Computed values

[rev-vdW-DF2] the reaction Ru(C2H5)Cp(CO)2* → RuCp(CO)2* + C2H5* on Ru(0001) precovered with 1.9 (Cp) per nm², 1.59 nm² cell: Ru-C distance in the transition state (breaking bond) = 2.54 Å, magnitude of the transition state's imaginary frequency (rigid slab) = 341 cm-1, net Bader charge on the adsorbate in the transition state = -1.19 e, zero-point correction to the forward barrier = -0.09 eV